According to PBEsol, rhombohedral NiMn [R$\bar{3}$m, rhombohedral] (remark: doubtful: it includes the strain energy of another functional's geometry) has an E$_{form}$ of 0.07 eV per atom.
At the r2SCAN level, orthorhombic Cs$_{3}$Mn$_{2}$CrF$_{12}$ [Amm2, orthorhombic] (remark: doubtful: it includes the strain energy of another functional's geometry) shows an E$_{form}$ of -3.04 eV per atom.